Computed values

## Cs2Rb2OBr2 (space group I4/mmm)
vdW-DF-C09 results
remark: doubtful: it includes the strain energy of another functional's geometry
mixing energy relative to Rb4OBr2 and Cs4OBr2 in the I4/mmm structure: -31.92 meV per atom

## CsRb3OBr2 (space group Immm)
TPSS results
remark: doubtful: it includes the strain energy of another functional's geometry
mixing energy relative to Rb4OBr2 and Cs4OBr2 in the I4/mmm structure: 17.02 meV per atom

## Cs3RbOBr2 (space group Immm)
GGA-PBEsol results
mixing energy relative to Rb4OBr2 and Cs4OBr2 in the I4/mmm structure: -10.87 meV per atom